{"compound": "Na₃Ag₂HP₄O₁₄", "space_group": "P-1", "method": "DFT-HSE06", "theoretical least direct gap [eV]": 2.42}
{"compound": "Rb₃AcBi₂S₆", "space_group": "C2/m", "method": "DFT-HSE06", "theoretical band gap [eV]": 3.0}
{"compound": "La₂Ir₂Ga", "space_group": "C2/c", "method": "DFT-r2SCAN", "elastic constant (C44) [GPa]": 24.8, "elastic constant (C55) [GPa]": 26.6, "elastic constant (C66) [GPa]": 25.0, "elastic constant (C15) [GPa]": -6.9, "elastic constant (C25) [GPa]": 7.5, "elastic constant (C35) [GPa]": 1.7}
{"compound": "MgCo₂B₆", "space_group": "Immm", "method": "DFT-r2SCAN", "nearest neighbours (B–B) [Å]": 1.70, "nearest neighbours (Co–B) [Å]": 2.00, "nearest neighbours (Mg–B) [Å]": 2.54}